DFT results

ZnCuO2 (P-4m2, no. 115)
functional: DFT-PBEsol
DOS within ~0.2 eV of EF: 0.643 states/eV per atom
average vF: 1.936 10⁵ m/s
spin polarization around the Fermi energy: -32.67 %
VRH shear modulus G: 28.78 GPa
E_Hill: 80.99 GPa
elastic constant C11: 198.1 GPa

WTa4S10, atomically thin sheet
functional: DFT-PBE
DOS within ~0.2 eV of EF: 0.513 states/eV per atom